Calculated properties

We ran r2SCAN on the (111) surface of Ni2MnAl [Fm-3m] and found that its γ$_{surf}$ is 2.17 J m⁻².

We ran r²SCAN+rVV10 on the (0001) surface of Bi3AsTe3S3 [R3m] and found that its γ$_{surf}$ is 0.17 J m⁻².

When the (211) surface of Fe13Co3 [Pm-3m] is calculated with r2SCAN, the γ$_{surf}$ is 2.73 J m⁻².

We ran r2SCAN on Ti$_{3}$GaC$_{2}$ MAX phase (0001) and found that its γ$_{surf}$ is 2.24 J m⁻².

We ran r2SCAN on orthorhombic Y$_{3}$Ge$_{4}$ (114) [Cmcm] and found that its γ$_{surf}$ is 1.05 J m⁻².

When triclinic CdPbGeAsP (01-1) [P1] is calculated with r2SCAN (remark: perhaps lowered by a distortion), the γ$_{surf}$ is 0.46 J m⁻².

When tetragonal YOs$_{2}$Si$_{2}$ (001) [I4/mmm] is calculated with r2SCAN, the γ$_{surf}$ is 1.70 J m⁻².

We ran r²SCAN+rVV10 on α-KNO$_{3}$ (201) [Pnma] and found that its γ$_{surf}$ is 0.25 J m⁻².

We ran r²SCAN+rVV10 on the (011) surface of TiAsTe [Immm] and found that its γ$_{surf}$ is 0.59 J m⁻².

We ran r2SCAN on hexagonal Ta$_{2}$Fe$_{3}$Ge (10-10) [P6$_{3}$/mmc] and found that its γ$_{surf}$ is 2.52 J m⁻².

When the (111) surface of Tc2Co [Cmcm] is calculated with r2SCAN, the γ$_{surf}$ is 2.86 J m⁻².

We ran r2SCAN on the (001) surface of YAl3Ge3 [Cmc21] and found that its γ$_{surf}$ is 0.66 J m⁻².

We ran r2SCAN on monoclinic CuHgInTe$_{3}$ (100) [Cm] and found that its γ$_{surf}$ is 0.32 J m⁻².

When A15 V$_{3}$Au (111) is calculated with r2SCAN, the γ$_{surf}$ is 2.41 J m⁻².

When L12 FePd$_{3}$ (221) [Pm-3m] is calculated with r2SCAN, the γ$_{surf}$ is 1.80 J m⁻².

We ran r2SCAN on tetragonal Cu$_{2}$MgSiSe$_{4}$ (001) [I-42m] and found that its γ$_{surf}$ is 0.33 J m⁻².

When trigonal In$_{2}$Se (10-10) [P-3m1] is calculated with r²SCAN+rVV10, the γ$_{surf}$ is 0.37 J m⁻².

When tetragonal ZnIn$_{2}$SnP$_{4}$ (103) [I-42m] is calculated with r2SCAN, the γ$_{surf}$ is 0.85 J m⁻².

We ran r2SCAN on luzonite-type In$_{0.25}$Ga$_{0.75}$P (310) and found that its γ$_{surf}$ is 1.00 J m⁻².

We ran r2SCAN on cubic ScTaRu$_{2}$ (111) [Fm-3m] and found that its γ$_{surf}$ is 2.79 J m⁻².

We ran r2SCAN on orthorhombic Lu$_{2}$MgS$_{4}$ (111) [Pnma] and found that its γ$_{surf}$ is 0.78 J m⁻².

When orthorhombic HoScOs (102) [Pnma] is calculated with r2SCAN, the γ$_{surf}$ is 1.34 J m⁻².

We ran r2SCAN on the (011) face of LuAM (Lu$_{4}$Al$_{2}$O$_{9}$) and found that its γ$_{surf}$ is 1.49 J m⁻².

We ran r2SCAN on the (110) surface of BaSi6N8 [Imm2] and found that its γ$_{surf}$ is 1.87 J m⁻².